Simulation summary

compound & system & theory & remark & result \\
\hline
hydroxylated alpha-Al$_{2}$O$_{3}$ (0001) carrying 15.3 × 10¹⁴ bridging OH/cm² & band of the Al-O stretch of OH bonded to two Al (3 modes per cell) at the reacting site after the step O-H* + HfCl4 → O-HfCl3* + HCl, 1.4 nm² cell & rev-vdW-DF2 & not checked against measurements; the product may have lower forms; less sure, as it couples to atoms that were held & IR intensity per cell with the field normal to the surface 8.4 km/mol \\
reactant complex of the gas-phase abstraction Cu(dmap)2 + OH → Cu(CH3N(CH2)CH2CH(CH3)O)(dmap) + H2O & singlet; dmap: 1-dimethylamino-2-propoxide & r2SCAN-D4//ωB97X-D3(BJ) & not checked against measurements & enthalpy relative to the separated reactants at 298 K -149.0 kJ/mol \\
4H-silicon carbide & substitutional niobium on the silicon site, 4H polytype, quasi-cubic (k) Si site, charge -1, 2 unpaired electrons, no free-carrier scattering, 1e20 defects/cm³, 300 K, relaxation-time approximation & r2SCAN + T-matrix and Boltzmann transport & this method missed its lab check on dopants that give free carriers; the defect's scattering is probably a little low; leaves out scattering by the defect's spin or reorientation; rough, as its electronic state depends on the k-points & phonon frequency at 50% cumulative lattice thermal conductivity 2.5 THz; phonon mean free path at 50% cumulative thermal conductivity 1300 nm \\
a single W adatom at an A step (with a square microfacet) of Cu(111) & - & PBEsol & the same calculation in r2SCAN+rVV10 missed its lab check on barriers; the adatom is metastable, as it's lower once it enters or rearranges the surface & E$_{d}$ on the upper terrace (hop mechanism) 0.084 eV; hop barrier for an adatom attached at the step's foot, moving along the step 0.445 eV; E$_{hop}$ for descent over the step (from the upper edge) 0.987 eV; Schwoebel barrier for hopping over the step edge (descent saddle less terrace saddle) 0.861 eV; E$_{a}$ for step descent by exchange (initial state at the upper step edge) 0.013 eV; Ehrlich–Schwöbel barrier via atomic exchange (saddle-point energy at the step minus that on the terrace) -0.113 eV \\